Simulation summary

Task: estimate the r2SCAN on r2SCAN+rVV10 geometries result for a substrate-free Hf<sub>0.5</sub>Zr<sub>0.5</sub>O<sub>2</sub> film 6 cation layers thick, cut parallel to the (101) plane of the tetragonal P42/nmc crystal (indexed on a 3.6 × 3.6 × 5.2 Å cell, Hf and Zr in alternate planes, with 2 H2O taken up on each face, doped with 2 N for O and 1 O vacancy per 45 Å² cell, dopants in the outermost cation layer at the face with the higher vacuum level before doping) (remark: the same calculation in r2SCAN+rVV10 missed its lab check).
Answer: segregation energy from the film's middle (negative if favorable) -1.451 eV per N

Task: estimate the LDA on r2SCAN+rVV10 geometries result for a polar o-phase (Pca21) HfO<sub>2</sub> (001) film with 6 layers of metal ions and vacuum on both sides (polar axis c, 1×2 cell, with 2 × (OH⁻ added on the positive face and H⁺ added on the negative face), doped with 2 N for O and 1 O vacancy per 52 Å² cell, dopants in the outermost cation layer at the polarization's positive face) (remark: the same calculation in r2SCAN+rVV10 missed its lab check; includes a lasting rearrangement of the host; the doped film is only metastable with the dopants in the middle; includes a rearrangement of a face with the dopants in the middle).
Answer: segregation energy from the film's middle (negative if favorable) -0.622 eV per N